DFT results

According to LDA, BiNaCs2F6 in Fm-3m has an electron effective mass of 1.26 electron masses.
At the PBE level, AlN in Fm-3m shows a shear modulus (Hill average) of 215.4 GPa, a Young's modulus (Hill average) of 503.3 GPa, an elastic constant C11 of 426.7 GPa, an elastic constant C12 of 166.1 GPa and an elastic constant C44 of 301.6 GPa. In experiments on AlN (P63mc), the shear modulus is 127 GPa (ceramic) and the Young's modulus is 300 GPa (technical ceramic, density 3.0 g/cm3).
At the PBEsol level, Al2ScGa3N6 in P31m (-0.5% equibiaxial strain in (0001)) shows a lattice constant a of 5.555 Å, a lattice constant c of 5.124 Å, a density of 4.755 g/cm³, a mean distance to the nearest neighbour of 1.924 Å, a shortest distance from Al to its first shell of neighbours of 1.877 Å and a longest distance from Al to its first shell of neighbours of 1.902 Å.
According to PBEsol, a sheet of TaWTe4 has a work function of 4.92 eV.
At the PBE level, PtTiSi in F-43m (-2.4% equibiaxial strain in (001)) shows a volume of 16.8 Å³ per atom.
According to B3LYP, S in P3_221 (at 1.5 GPa) has a calculated band gap of 2.83 eV. Experiment gives S (native sulfur, Fddd) at ambient pressure a band gap of 2.6 eV (approximate).
At the GFN1-xTB (tight binding) level, Chevrel-phase Mo6NaSe8 (+2% equibiaxial strain in (10-10)) shows a density of states within about 0.4 eV of the Fermi level of 0.909 states/eV per atom, an energy relative to the unstrained cell of 5.088 meV/atom and a mean in-plane stress, positive in tension of 1.921 GPa.
According to PBEsol, CdZn2O3 in Imm2 (+1.5% biaxial strain in the (001) plane, other dimensions held) has a lowest optical phonon at the zone centre (negative if imaginary) of 81.10 cm⁻¹.